Calculated properties

Formula; Space group; Functional; Remark; a-axis phonon-limited resistivity at 673 K [μΩ-cm]; c-axis phonon-limited resistivity at 673 K [μΩ-cm]; Direction-averaged phonon-limited resistivity at 673 K [μΩ-cm]
LaCu2Si2; I4/mmm, tetragonal; r²SCAN + Boltzmann transport; this method missed its lab check; 31.2; 29.4; 30.6